[PBE] TaSTe (001) (F-43m), 10.6 Å thick film (remark: doubtful: the gap is so narrow that the bands may be crossed or inverted): calculated bandgap = 0.0 eV
[PET-OMat-S+D3(BJ) (machine-learned potential)] ordered Hf0.5Zr0.5NiSn (11-20) (R3m), 6.5 Å thick film: γ_surf = 2.2 J/m²
[PBE+D3] InGaNAs (11-20) (R3m), 5.6 Å thick film (remark: doubtful: it includes the strain energy of another functional's geometry): γ_surf = 0.3 J/m²
[PBE] ordered Ge0.5Si0.5O2 (Cmmm), Ge_Si (q = 0) center, 48-atom host supercell, chemical potentials taken from the elemental phases: ΔEf = 3.0 eV
[PET-OMAD-S (machine-learned potential)] BaCu2As2 (I4/mmm), Pd_Cu center, sublattice concentration 1/10: substitutional energy = -0.6 eV
[PBEsol] Sn3SiO8 (C2/m): volumetric mass density = 6.461 g/cm3, mean NN distance = 1.902 Å, lattice parameter along the a axis = 9.122 Å, b = 6.171 Å, unit-cell parameter c = 4.677 Å, β (conventional cell) = 90.08 degrees
[r²SCAN] 2H-SiC (11-20), 7.7 Å film with H-terminated surfaces: surface formation energy with respect to the bulk and H2 molecules = 0.015 J/m²
[PBEsol] Pt5Rh3 (I4/mmm), V_Rh (q = 0) center (next to 10 Pt and 2 Rh), biaxially strained by -0.5% in the (001) plane, cell of 32 atoms: mean radial shift ⟨Δr⟩ of the defect's first neighbours (negative if inward) = -0.040 Å, greatest distance moved by any host atom = 0.051 Å
[PBE+D3(BJ)] HfZr2Se6 (R-3): atomic volume = 24 Å3/atom
[LDA] ordered GaTe0.5Se0.5 (R3m), two-dimensional (2D) nanosheet, 2-layer (remark: doubtful): CBM depth below vacuum = 4.2 eV
[PBE] CdHgSSe (R3m), (11-20) surface, 4.2 Å film: valence band maximum below the vacuum level = 5.6 eV
[PBEsol] PtGeSe (100) (Pca21), 9.0 Å thick film: γ_surf = 1.1 J/m²